DFT results

Task: estimate the PBEsol result for Hf4C2AsTe [P-6m2].
Answer: E_form -0.98 eV/atom

Q: What does RPA@PBEsol give for HfTiMoCo [P4mm, tetragonal] (remark: doubtful: it includes the strain energy of another functional's geometry)?
A: The E_form is -0.17 eV/atom.

Task: estimate the r2SCAN result for CdHg4SeTe4 [R3m, rhombohedral] (under biaxial strain of +4.5% in the (11-20) plane, other dimensions fixed).
Answer: mean distance to the closest neighbouring atom 2.855 Å, smallest first-neighbour distance of mercury 2.768 Å and maximum first-shell Hg–neighbour separation r_max 3.023 Å

Task: estimate the SCAN result for WC-type TaAs.
Answer: volume 17.0 Å^3/atom

Task: estimate the PBEsol on HSE06 bands+SOC result for tungstenite (WS2) [P63/mmc, hexagonal] (uniaxially strained by +1% along [1-100]).
Answer: direction-averaged μ_e at 300 K 118.8 cm²/(V s), electron mobility along the stress direction at 300 K 135.7 cm²/(V s), average electron mobility perpendicular to the stress at 300 K 110.3 cm²/(V s), isotropically averaged hole mobility (T = 300 K) 996.3 cm²/(V s), μ_h along the stress axis at 300 K 1252 cm²/(V s) and average hole mobility perpendicular to the stress at 300 K 868.5 cm²/(V s)

Q: What does PBEsol give for Al7P3As4 [R3m, rhombohedral]?
A: The transverse wave speed c_T in a polycrystalline solid is 3.645 km s⁻¹ and the Θ_D (elastic) is 432.4 K.

Task: estimate the PET-OMat-S (machine-learned potential) result for LaHgSi [P63/mmc, hexagonal] (remark: without LO-TO splitting).
Answer: highest optical phonon frequency at Γ 287 1/cm

Q: What does HSE06+D3(BJ) give for BiRhI6 [C2, monoclinic] (uniaxially strained by -1.5% along [100])?
A: The frequency of the lowest Γ-point optical mode (negative values denote imaginary frequencies) is 22.01 1/cm.

Q: What does AM05 give for CuAuAgIn [I-4m2] (on the lattice of PdAuAgIn)?
A: The density of states within about 0.2 eV of the Fermi energy is 0.299 states/eV per atom and the average Fermi velocity is 12.03 10⁵ m/s.

Experiment gives RbB2NbO6 (phase not stated) a refractive index of 1.802 (at 589 nm, greatest principal value).
Q: What does N12 give for RbB2NbO6 [R-3, rhombohedral]?
A: The frequency of the lowest Γ-point optical mode (negative values denote imaginary frequencies) is 27.99 1/cm, the mean clamped-ion dielectric constant is 3.489, the polarization-averaged long-wavelength refractive index is 1.868 and the optical anisotropy Δn (n_e − n_o) is -0.357.

Q: What does HSE06 give for VSi2C3 [P3m1]?
A: The E_form is -0.09 eV/atom.

Q: What does PBEsol give for TaTiSi [I4/mmm, tetragonal]?
A: The bulk modulus B_0 is 186 GPa.

Q: What does OFR2 give for Ti2N2O [Cmc21, orthorhombic]?
A: The volume is 16.3 Å^3/atom.

Task: estimate the r2SCAN+SOC result for Rh5Sn [Cmmm, orthorhombic].
Answer: density of states within about 0.2 eV of the Fermi energy 1.154 states/eV per atom

Task: estimate the HISS result for In3AlAsP3 [Pmm2, orthorhombic].
Answer: theoretical energy gap 2.20 eV

Task: estimate the r2SCAN result for RbKSb2S4 [C2, monoclinic] (under biaxial strain of -0.8% in the (001) plane).
Answer: volume 31.2 Å^3/atom